the yttrium scandium gallium nitride YScGaN3 [Cm] was studied in AM05, where its calculated band gap E_g equals 0.7 eV.

intermetallic NbMnIrNi [Pmm2] was studied in DFT (PBEsol), where its calculated band gap E_g equals 0.0 eV.

Within HSE06 hybrid DFT, B3ScAl2N6 [P31m] is found to have a calculated band gap E_g of 4.9 eV.

Li2BiAsF12 [P-1] was studied in r2SCAN meta-GGA, where its calculated band gap E_g equals 4.1 eV.